Calculated properties

Ba3Si2Zn (P21/c, no. 14) | r2SCAN meta-GGA (remark: without LO-TO splitting) | highest zone-center phonon 372 cm⁻¹